rhombohedral Ga$_{6}$AlAs$_{5}$Sb$_{2}$ (No. 160), cadmium replacing aluminum (Cd$_\text{Al}$), 1 in 4 by HSE06 → computed occupied-unoccupied gap 0.000 eV
Cs2UBr6 (Fm-3m), Gd substituting for U, 1 in 4 by HSE06 → computed occupied-unoccupied gap 0.000 eV, net μ$_{spin}$ per cell 12 μ_B, max. atomic spin moment m$_{s}$ 6.982 μ_B